MgAgBi (F-43m) was studied in Meep, on r2SCAN+rVV10, where its contrast of the mask's dense lines equals 93.8 % and its mask's difference in best focus between two pitches equals 17.2 nm.

Within Meep, on r2SCAN, CsCl-type TiCo is found to have a contrast of the mask's dense lines of 92.5 % and a mask's difference in best focus between two pitches of 15.7 nm.

Zr₅In₃ (P6₃/mcm) was studied in Meep, on r2SCAN, where its contrast of the mask's dense lines equals 96.5 % and its mask's difference in best focus between two pitches equals 5.5 nm.

Within Meep, on r2SCAN, SmMnSi (P4/nmm) is found to have a contrast of the mask's dense lines of 94.9 % and a mask's difference in best focus between two pitches of 7.8 nm.

Within Meep, on r2SCAN, TiW₂ (Fmmm) is found to have a contrast of the mask's dense lines of 90.2 % and a mask's difference in best focus between two pitches of 12.0 nm.

Within Meep, on r2SCAN, CrTiN₂ (R-3m) is found to have a contrast of the mask's dense lines of 97.9 % and a mask's difference in best focus between two pitches of 5.6 nm.

Within Meep, on r2SCAN, Y₂CoSi₂ (C2/m) is found to have a contrast of the mask's dense lines of 95.4 % and a mask's difference in best focus between two pitches of 6.3 nm.

Within Meep, on r2SCAN, BaZn₃Al₂ (P6/mmm) is found to have a contrast of the mask's dense lines of 94.3 % and a mask's difference in best focus between two pitches of 19.4 nm.

Ti₂WTc (Fm-3m) was studied in Meep, on r2SCAN, where its contrast of the mask's dense lines equals 91.2 % and its mask's difference in best focus between two pitches equals 13.4 nm.

bcc Fe (Im-3m) was studied in Meep, on r2SCAN, where its contrast of the mask's dense lines equals 94.3 % and its mask's difference in best focus between two pitches equals 16.3 nm.

In₂Ge₃Bi₂ (Pnnm) was studied in Meep, on r2SCAN+rVV10, where its contrast of the mask's dense lines equals 93.0 % and its mask's difference in best focus between two pitches equals 17.1 nm.

Nd₃Mg₄Ge (I4/mcm) was studied in Meep, on r2SCAN, where its contrast of the mask's dense lines equals 93.4 % and its mask's difference in best focus between two pitches equals 16.1 nm.

CaCu₄In (F-43m) was studied in Meep, on r2SCAN, where its contrast of the mask's dense lines equals 93.1 % and its mask's difference in best focus between two pitches equals 12.5 nm.

Within Meep, on r2SCAN, La₇Sn₃N₂ (Cmmm) is found to have a contrast of the mask's dense lines of 93.5 % and a mask's difference in best focus between two pitches of 13.4 nm.

Ca₃Bi₄ (Cmcm) was studied in Meep, on r2SCAN+rVV10, where its contrast of the mask's dense lines equals 93.1 % and its mask's difference in best focus between two pitches equals 12.8 nm.

Within Meep, on r2SCAN, Fe₆Ge₂B (P-62m) is found to have a contrast of the mask's dense lines of 94.4 % and a mask's difference in best focus between two pitches of 7.2 nm.

GeIrO₄ (Cmmm) was studied in Meep, on r2SCAN, where its contrast of the mask's dense lines equals 99.9 % and its mask's difference in best focus between two pitches equals 13.2 nm.

Ti₃CBi (Pm-3m) was studied in Meep, on r2SCAN, where its contrast of the mask's dense lines equals 92.5 % and its mask's difference in best focus between two pitches equals 10.7 nm.

Tm3MgRh4 (R-3m) was studied in Meep, on r2SCAN, where its contrast of the mask's dense lines equals 94.8 % and its mask's difference in best focus between two pitches equals 7.2 nm.

Within Meep, on r2SCAN, TbPdSb₂ (P4/nmm) is found to have a contrast of the mask's dense lines of 94.4 % and a mask's difference in best focus between two pitches of 7.7 nm.

thorium digermanide (Cmcm) was studied in Meep, on r2SCAN, where its contrast of the mask's dense lines equals 92.1 % and its mask's difference in best focus between two pitches equals 9.4 nm.

Fe3Al (Fm-3m) was studied in Meep, on r2SCAN, where its contrast of the mask's dense lines equals 96.4 % and its mask's difference in best focus between two pitches equals 6.8 nm.

PbGe3 (P-4m2) was studied in Meep, on r2SCAN, where its contrast of the mask's dense lines equals 92.2 % and its mask's difference in best focus between two pitches equals 15.6 nm.

Within Meep, on r2SCAN, MgNbN2 (R-3m) is found to have a contrast of the mask's dense lines of 99.4 % and a mask's difference in best focus between two pitches of 14.6 nm.